- gaseous Mn(OH)(acac)⁻, quintet, anion of: (acetylacetonato)(hydroxo)manganese: B2GP-PLYP-D3(BJ)//ωB97X-D3(BJ) electronic energy difference E(septet) − E(quintet) 0.16 eV